MnFeAs (manganese iron arsenide) [No. 189], (10-10) surface plane, 10.7 Å thick layer by PBEsol => vacuum work function 4.28 eV
intermetallic Ni3AgSn2Bi(010) slab [No. 8], 6.3 Å thick layer by HSE06 => vacuum work function 4.39 eV
intermetallic CaMg5Ga2(010) slab [No. 71], 12.6 Å thick layer by PBEsol => vacuum work function 3.26 eV
Al2BP2As(11-20) slab [No. 156], 5.5 Å thick layer by PBEsol => vacuum work function 5.07 eV
SnMoSe4 [Cm], sheet, 2 layers by rVV10 => vacuum work function 5.47 eV
intermetallic ZrNiBi [No. 63], sheet, 2-layer-thick film by BEEF-vdW => vacuum work function 4.27 eV
intermetallic TiCoAl(100) slab [No. 107], 5.6 Å thick layer by PBEsol => vacuum work function 3.93 eV
intermetallic Zr4FeAg, (110) film, thickness t ≈ 9 Å by vdW-DF-cx => vacuum work function 2.66 eV
HfZr2NbN4 (hafnium zirconium niobium nitride) [No. 160], (11-20) surface plane, 6.4 Å thick layer by r2SCAN+SOC => vacuum work function 3.01 eV
Hf2NbCN2(110) slab [No. 107], 4.5 Å thick layer by rMS-RPBEl => vacuum work function 2.24 eV
intermetallic V5Mo3(110) slab [No. 123], 6.4 Å thick layer by r2SCAN+rVV10 => vacuum work function 4.89 eV
molybdenum hemicarbide (Mo2C) [No. 162], (10-10) surface plane, 18.0 Å thick layer by HSE06 => vacuum work function 4.48 eV; vs observed: Mo2C (phase not stated): work function 4.74 eV